DFT results

Calculations on tungsten substituting for copper (W_{Cu}) in chalcostibite CuSbS₂ (substituted fraction x = 1/8) with r2SCAN+rVV10 yield a total spin moment per cell of 1 Bohr magnetons and a largest local spin magnetic moment μ_spin of 0.475 Bohr magnetons.

Calculations on neutral interstitial gold (Auᵢ) in AuFr₄Cl₃ (Cmmm) (32 atoms/cell) with AM05 yield a total spin moment per cell of 1 Bohr magnetons and a largest local spin magnetic moment μ_spin of 0.149 Bohr magnetons.